Simulation summary

Ni3Cu (Cmmm) by r2SCAN → net spin moment 0.48 μB/atom
barium nickel tetrafluoride (Cmc21) by r²SCAN+U → stiffness coefficient c11 151 GPa, stiffness coefficient c12 37.8 GPa, stiffness coefficient c13 63.9 GPa, stiffness coefficient c22 79.1 GPa, stiffness coefficient c23 33.6 GPa, stiffness coefficient c33 97.4 GPa
RbGe2Cl5 (Cmcm) by r2SCAN → band gap E_g neglecting spin-orbit coupling (r2SCAN) 2.35 eV
Pt2Rh4Hf2B (I4/mmm) by r2SCAN → free-carrier plasma energy without interband screening 3.18 eV, minimum unscreened plasma energy over polarizations 3.06 eV, solar energy absorption of an opaque layer 47 %, luminous transmittance of a 10 nm thick film 20 %, width of the hyperbolic frequency range 0.00 eV, interband ε_2 averaged over 800–2500 nm 22